Computed values

1. (O2)_i in a-GaZnO (Ga:Zn = 1:2), relative to O2 in the gas phase, for E_F at the conduction band minimum: HISS (remark: a learned potential made the glass; not checked against measurements, and a related check on crystals missed; without dispersion) standard deviation of the formation energy across sites adjacent to voids in charge state 0 0.33 eV, standard deviation of the formation energy across sites adjacent to voids in charge state -1 0.37 eV, standard deviation of the formation energy across sites adjacent to voids in charge state -2 0.37 eV
2. one added water molecule (whole or as two hydroxyls) in amorphous Ga-Zn oxide (Ga:Zn = 5:1), Fermi level at the conduction band minimum, against water vapour: HISS (remark: a learned potential made the glass; not checked against measurements, and a related check on crystals missed; without dispersion) standard deviation over sites beside voids of the formation energy, charge 0, as two hydroxyls 0.39 eV, standard deviation over sites beside voids of the formation energy, charge 0, intact molecule 0.49 eV
3. one absorbed water molecule (undissociated or split into a hydroxyl pair) in an amorphous oxide with cation ratio In:Ga:Zn = 1:1:2, Fermi level at the conduction band minimum, against water vapour: DFT-r2SCAN (remark: a learned potential made the glass; not checked against measurements, and a related check on crystals missed; without dispersion) standard deviation over sites beside voids of the formation energy, charge 0, as two hydroxyls 0.35 eV
4. water molecule added to amorphous indium–zinc oxide (In:Zn = 2:1), either intact or as two hydroxyl groups, Fermi level at the conduction band minimum, against water vapour: HISS (remark: a learned potential made the glass; not checked against measurements, and a related check on crystals missed; without dispersion) standard deviation over sites beside voids of the formation energy, charge 0, as two hydroxyls 0.55 eV, standard deviation over sites beside voids of the formation energy, charge 0, intact molecule 0.34 eV